* (001)-oriented BaIr$_2$ surface in P4$_3$32, #212, 5.0 Å film: r2SCAN meta-GGA mean nearest-neighbor separation 2.640 Å, distance between the top and bottom atomic planes of the slab 4.026 Å, closest atom–atom distance 2.322 Å
* NbNi$_4$Rh in F$\bar{4}$3m, #216, neutral Ni vacancy defect, 24-atom cell: r2SCAN meta-GGA mean radial displacement of the defect's first coordination shell (positive outward) -0.091 Å, largest displacement of a host atom 0.105 Å